Simulation summary

Sb2ZnZr (Pmmn) / DFT-r2SCAN / total magnetic moment per atom 0.00 Bohr magnetons per atom